1. SrPt2Si2 (I4/mmm, #139): PBEsol atomic volume 18.2 Å³/atom
2. Na2PtI6 (P312): r2SCAN+rVV10 net spin moment 0.00 μB per atom
3. LiCuSn (P63/mmc, #194): r2SCAN electrical resistivity of a square nanowire 8 nm wide at 300 K (r2SCAN) 21.4 μΩ·cm
4. Sr4Al4Si4H3 (P3m1, #156): r2SCAN net spin moment 0.06 μB per atom